First-principles data

* monoclinic GaBNP (Cm), constrained to the AlBNP lattice: GGA-PBEsol density of states N(E) averaged over approximately EF ± 0.2 eV 0.134 states/eV per atom
* Ca2CuFeO4 (P4/mmm), +3.6% biaxial strain in the (001) plane: GGA-PBE density of states N(E) averaged over approximately EF ± 0.2 eV 0.308 states/eV per atom, spin polarisation in the vicinity of the Fermi level -51.30 %, max. atomic spin moment ms 2.974 Bohr magnetons
* rhombohedral LuSnPBr (R3m), under uniaxial strain of -1.5% in the [0001] direction: rVV10 density of states N(E) averaged over approximately EF ± 0.2 eV 0.612 states/eV per atom, Fermi-surface average of vF 2.442 10⁵ m/s, strain-induced change in total energy 0.691 meV atom⁻¹, σ_uniaxial (tensile > 0) -0.536 GPa
* Ni2In-type Cu₂In: GGA-PBEsol density of states N(E) averaged over approximately EF ± 0.2 eV 0.196 states/eV per atom
* orthorhombic MnCoNi₂ (Pmmm), biaxially strained by -0.8% in the (001) plane: GGA-PBEsol (remark: not the ground state) density of states N(E) averaged over approximately EF ± 0.2 eV 1.288 states/eV per atom, Fermi-surface average of vF 2.011 10⁵ m/s, spin polarisation in the vicinity of the Fermi level 8.14 %, max. atomic spin moment ms 2.451 Bohr magnetons, strain-induced change in total energy 2.120 meV atom⁻¹, mean in-plane normal stress in the tension-positive convention -3.482 GPa
* orthorhombic TaWCN (Pmm2): LDA density of states N(E) averaged over approximately EF ± 0.2 eV 0.097 states/eV per atom
* tetragonal Cu (I4/mmm), at a pressure of 9 GPa: GGA-PBEsol density of states N(E) averaged over approximately EF ± 0.2 eV 0.296 states/eV per atom, Fermi-surface average of vF 10.96 10⁵ m/s, enthalpy difference with respect to the hcp phase 30.45 meV atom⁻¹
* CrWN2 (P-6m2): r2SCAN+rVV10 density of states N(E) averaged over approximately EF ± 0.2 eV 0.634 states/eV per atom, Fermi-surface average of vF 2.280 10⁵ m/s, spin polarisation in the vicinity of the Fermi level 82.76 %, max. atomic spin moment ms 1.690 Bohr magnetons